First-principles data

| Compound | Symmetry | Theory | Remark | Result |
|---|---|---|---|---|
| B6P | R-3m | rev-vdW-DF2 | not checked against measurements | harmonic Gibbs free energy of formation at 200 °C from α-boron and black phosphorus -0.285 eV per atom; harmonic Gibbs free energy of formation at 300 °C from α-boron and black phosphorus -0.283 eV per atom; harmonic Gibbs free energy of formation at 400 °C from α-boron and black phosphorus -0.281 eV per atom |
| intermetallic Pt₂Al | Pnma | RPBE//rev-vdW-DF2 | not checked against measurements | G_f at 200 °C (harmonic phonon calculation) -0.837 eV per atom; G_f at 300 °C (harmonic phonon calculation) -0.836 eV per atom; G_f at 400 °C (harmonic phonon calculation) -0.835 eV per atom |